DFT results

wz-GaN with a cation-site B concentration of 4.17%, (0001) film at 0% biaxial strain, one quasi-random Ga46B2N48 cell, lowest unconstrained path found for polarization reversal in 48 formula units; DFT (PBEsol) (remark: not checked against measurements); polarisation switching barrier 108.4 meV per formula unit
wz-Al₀.₆₇Sc₀.₃₃N with a cation-site B concentration of 4.17%, stress-free, one quasi-random Al30Sc16B2N48 cell, uniform polarization reversal through the layered hexagonal structure; HSE06 on r2SCAN+rVV10 geometries (remark: not checked against measurements); polarisation switching barrier 113.1 meV per formula unit